When shear displacement of 1/3[1̄21̄0] across the (101̄0) slip plane in zinc monoxide (ZnO) (space group No. 186) (interplanar spacing at the slip plane 1.85 Å, 2% biaxial tensile strain in the slip plane) is calculated with r²SCAN (remark: not checked against measurements), the γ_usf with in-plane atomic positions held fixed and relaxation along the plane normal is 1288 mJ/m², the position of the unstable stacking fault as a fraction of the slip vector (normal relaxation only) is 0.5 and the τ_max (relaxed only along the normal) is 13.33 GPa. When a P atom (in Cl2P; bonded to 2 Cl, and to O of the surface) of reacted PCl3 (split into Cl2P (on O) and HCl (with H from the slab, with no bond to the surface)) on hydroxyl-terminated α-Al₂O₃(0001) at a bridging OH coverage of 15.3 nm⁻² (surface coverage 0.73 nm⁻²) is calculated with HSE06 ΔSCF on r2SCAN+rVV10 geometries (remark: its lab check passed, but had no case like this; other products may be lower), the P 2p3/2 BE (vs. E_vac of the adsorbate-free surface, one-point calibration to experiment) is 137.34 eV. When Rh(211) with adsorbed CH₃CHCHCH₂ is calculated with rev-vdW-DF2 (remark: this method missed its lab check), the ΔE_form (ref. CH₄(g) and H₂(g)) is 1.69 eV. We ran r2SCAN + dilute-defect thermodynamics on a gold interstitial in gold dialuminide (AuAl₂) (space group No. 225) (remark: not checked against measurements) and found that its E_f,eff (low T, stoichiometric composition) is 1.49 eV. We ran PBEsol + transition-state theory with r2SCAN vibrations on niobium trialuminide (Al₃Nb) (space group No. 139) (D0_22 phase at stoichiometry) (remark: the same calculation in r2SCAN missed its lab check on diffusion in compounds; leaves out a mechanism that could be faster; a lower path may exist) and found that its Arrhenius activation energy of the basal-plane mass-transport diffusion coefficient of Al (not the tracer coefficient) at 300 °C is 2.88 eV, its log10 D of Al (D in cm²/s, net transport, not tracer) at 100 °C, perpendicular to the c axis is -39.9, its log10 D of Al (D in cm²/s, net transport, not tracer) at 300 °C, perpendicular to the c axis is -26.3 and its log10 D of Al (D in cm²/s, net transport, not tracer) at 400 °C, perpendicular to the c axis is -22.6. When the reaction Mo(NtBu)2(NMe2)2 → Mo(NtBu)2(NMe2)* + NMe2* (Mo(NtBu)2(NMe2)2 = bis(tert-butylimido)bis(dimethylamido)molybdenum) at a full inhibitor layer of pyridine (bound by pyridine → C5H4N* + ½ H2; 4.7 per nm²), less one molecule per cell, on pristine W(110) (1.48 nm² surface unit cell, gas-phase pressure of 10 Pa) is calculated with transition-state theory on r2SCAN+rVV10 (remark: not checked against measurements; from a constrained structure, not a true saddle; with estimated vibrations), the log10 of the first-order pre-exponential factor for reaction of the adsorbed species in s⁻¹ at 250 °C is 9.3 and the decadic logarithm of the rate coefficient in s⁻¹ for reaction out of the adsorbed state at 250 °C is -19.0. When one Ag atom on suspended graphene containing a single C vacancy is calculated with r2SCAN+rVV10 (remark: this method missed its lab check), the Eb at the lowest-energy site, relative to the free atom (positive = bound) is 2.04 eV, the energy at the top of the pass-through barrier, relative to the atom far from the sheet is 0.90 eV, the energy at the most stable site relative to bulk Ag is 1.13 eV, the energy relative to bulk Ag at the transition state for passing through is 4.07 eV, the energy at the most stable site relative to an adatom on the pristine sheet is -1.76 eV and the energy of the penetration transition state referenced to the adatom on the pristine sheet is 1.18 eV. We ran PBE0-D3(BJ)//ωB97X-D3(BJ) on the gas-phase dissociative electron attachment e⁻ + SiCl3(Me-amd) → SiCl3 + Me-amd⁻ (Me-amd: N,N'-dimethylacetamidinato) (remark: not checked against measurements) and found that its thermochemical threshold at 0 K is 2.62 eV. When the reaction 3 MoH2Cp2(g) + SiCl4(g) + 8 H2(g) → Mo3Si(s) + 3 CpH(g) + 15/2 C2H4(g) + 4 HCl(g) is calculated with rev-vdW-DF2 (remark: this method missed its lab check, putting depositions too far uphill), the reaction energy (electronic) is 2.00 eV, the ΔG_rxn (200 °C, each gas at 1 bar) is -0.28 eV, the ΔG_rxn (300 °C, each gas at 1 bar) is -0.98 eV and the ΔG_rxn (400 °C, each gas at 1 bar) is -1.63 eV. We ran HSE06+rVV10 on r2SCAN+rVV10 geometries on Co single atom + V_Se(top) in free-standing GaSe monolayer (remark: not checked against measurements; a trap on the path costs more to leave; from below, a trap on the path costs more to leave; leaving the opening costs more) and found that its out-of-plane diffusion barrier across the sheet from the top side, from the landing site is 1.22 eV and its out-of-plane diffusion barrier across the sheet from the bottom side, from the landing site is 0.00 eV. When the reaction [C6H6N]* + MoCl5 → Cl* + [C6H6N]MoCl4 at a full inhibitor layer of aniline (bound by aniline + OH* → C6H6N* + H2O; 3.9 per nm²), less one molecule per cell, on amorphous Ta2O5 with 4.7 OH per nm² (1.27 nm² cell, gas at 10 Pa) is calculated with transition-state theory on HSE06-D3(BJ)//r2SCAN+rVV10 (remark: not checked against measurements; an unconfirmed saddle; one patch of a glass that a learned potential made; the adsorbed precursor is ionized, so this holds only at about one per cell; the slab has a lower form; with estimated vibrations), the Arrhenius Ea of the reaction from the adsorbed state at 400 °C is 0.38 eV and the decadic logarithm of the rate coefficient in s⁻¹ for reaction out of the adsorbed state at 400 °C is 9.2. We ran PBE0-D3(BJ)/SMD//B3LYP-D4 on the wet-etch step in which aqueous Cl⁻ breaks the Ge-O bond of the GeO₂ cluster model Ge(OH)₃-OGe(OH)₃ (associative pathway, 3 additional explicit waters, etchant concentration 1 mol/L) (remark: this method missed its lab check) and found that its ΔG of the reactant complex vs. separated reactants (25 °C) is -9.4 kJ mol⁻¹, its first transition-state free energy referenced to the reactants at infinite separation (germanium–chlorine bond formation, 25 °C) is 23.5 kJ mol⁻¹, its ΔG(INT) vs. separated reactants (adduct, 25 °C) is 15.6 kJ mol⁻¹, its free energy of the second transition state (Ge–O bond breaking) relative to the isolated reactants at 25 °C is 64.9 kJ mol⁻¹ and its G(product complex) − G(separated reactants) at 25 °C is 17.9 kJ mol⁻¹. We ran r2SCAN with HSE06 band edges on Cu on Sr's site in cubic SrTiO3 (space group Pm-3m) (remark: this method missed its lab check on levels) and found that its zero-phonon line (ZPL) for electron capture at q = +1 is 1.98 eV, its lattice relaxation energy for electron capture by the +1 charge state is 1.04 eV, its average phonon energy for electron capture in charge state +1 is 73 meV, its Huang–Rhys factor (lower bound) for electron capture in the +1 charge state is 14.3, its classical ΔEb for nonradiative electron capture at charge +1 is 0.21 eV and its emission bandwidth at 300 K for electron capture by a center of charge +1 is 0.69 eV. We ran B3LYP-D4/C-PCM with no outer waters on aqueous [Ru(OH)(H2O)5]⁺ (octahedral, singlet) and found that its bond length r(O-H) at the H bearing the most positive charge is 0.971 Å, its zero-point vibrational energy is 361.0 kJ mol⁻¹ and its co-ordination number of the ruthenium centre is 6. When HfI₄ adsorbed on Si-CH₃-terminated a-SiO₂ (4.1 Si-CH₃ nm⁻²) (coverage 0.69 per nm², reacted: split into HfI3 (on O) and I (on Si), 1 Hf-I bond opened) is calculated with r2SCAN+rVV10 (remark: not checked against measurements; one small patch, and a learned potential made the glass; other products may be lower), the reactive adsorption energy from the gas (negative if exothermic) is -1.15 eV. When the gas-phase dissociative ionization e⁻ + GaH3(thf) → GaH2(thf)⁺ + H + 2 e⁻ (thf: tetrahydrofuran) is calculated with r2SCAN-D4//ωB97X-D3(BJ) (remark: not checked against measurements), the thermochemical threshold at 0 K is 8.76 eV. We ran harmonic transition-state theory on optB88-vdW//rev-vdW-DF2 on scission of chemisorbed SiFI₃ into adsorbed SiI₃ and adsorbed F on CsCl-type RuSi(110) with Ru/Si termination (remark: the same calculation in rev-vdW-DF2 missed its lab check on barriers; only an estimate, as no saddle converged; further bonds break past the saddle) and found that its log10(kf/s⁻¹) at 200 °C is 8.8, its log10(kf/s⁻¹) at 300 °C is 9.6, its log10(kf/s⁻¹) at 400 °C is 10.2, its lg(k_rev/s⁻¹) at 300 °C, site-normalised, unit coverages is 0.4 and its log10 of the reactive sticking coefficient at 300 °C is 0.0. We ran ωB97M-V//ωB97X-D3(BJ) on the gas-phase dissociative electron attachment e⁻ + Cu(acac)(OH2) → Cu(acac)⁻ + H2O (acac: acetylacetonato) (remark: not checked against measurements) and found that its thermochemical threshold at 0 K is 0.38 eV. We ran HSE06 on a vacancy of Mo in free-standing monolayer 2H-MoS2 (remark: a charge is only barely stable) and found that its upper limit of the stable charge-state range is 1 e and its smallest stable q (signed) is -2 e. When the gas-phase reaction TeH(NiPr2) → Te + HNiPr2 is calculated with transition-state theory on r2SCAN-D4//PBE0-D3(BJ) (remark: not checked against measurements; the products need a change of spin), the log10 k_uni (s⁻¹) in the high-pressure limit at 200 °C is -0.4, the log10 k_uni (s⁻¹) in the high-pressure limit at 300 °C is 1.9 and the log10 k_uni (s⁻¹) in the high-pressure limit at 400 °C is 3.6. When SiGe (F-43m) with Ga on 6.25% of the Si sites (1.5×10²¹ cm⁻³) (ordered alloy, periodic array of neutral dopants, at the undoped r2SCAN lattice, no spin-orbit coupling) is calculated with TASK on r2SCAN geometries (remark: not checked against measurements), the rigid-band EV − EF of the undoped host at the same hole density is 0.501 eV and the N(EF) of the undoped host with rigid bands at the same hole concentration is 5e+21 per eV per cm³. We ran HSE06 on r2SCAN geometries on InP (space group F-43m) doped with O to 1.2×10²¹ cm⁻³ (6.25% substitution of P) (ordered neutral dopants, r2SCAN+rVV10 lattice parameters of the pristine host, spin-orbit coupling neglected) (remark: not checked against measurements) and found that its calculated undoped host band gap is 1.393 eV. When SiGe (F-43m) with P on 3.7% of the Ge sites (8.7×10²⁰ cm⁻³) (ordered alloy, periodic array of neutral dopants, at the undoped r2SCAN lattice, no spin-orbit coupling) is calculated with HSE06 on r2SCAN geometries (remark: this method missed its lab check), the calculated Eg(charged) − Eg(neutral) for the undoped host with as many extra electrons in jellium is -0.036 eV, the optical effective mass of the undoped host with the same number of electrons added in a jellium background is 0.361 m0 and the bare plasma energy of the jellium-doped host at the same electron density is 1.82 eV. We ran HSE06 ΔSCF on r2SCAN+rVV10 geometries on a C atom (bonded to H, O and C) of intact adsorbed benzaldehyde on amorphous HfO₂ with 6.7 OH groups/nm² (surface coverage 0.84 nm⁻²) (remark: not checked against measurements; one small patch, and a learned potential made the glass; less sure, as electrons probably drifted into a level that the hole pulls down) and found that its core-level C 1s binding-energy shift (relative to C bonded to H, O and C in gaseous benzaldehyde) is -0.90 eV.